r2SCAN gives TaNbCo6 [Pmm2] a formation energy per atom of -0.05 eV/atom.

r2SCAN+rVV10 predicts that monoclinic TiMnRbSe3 [P21/m, monoclinic] has a formation energy per atom of -1.28 eV/atom.

r2SCAN gives tetragonal SnMgBa [P4/nmm, tetragonal] a formation energy per atom of -0.70 eV/atom.

r2SCAN predicts that La3Ir3Si [C2/m] has a formation energy per atom of -0.86 eV/atom.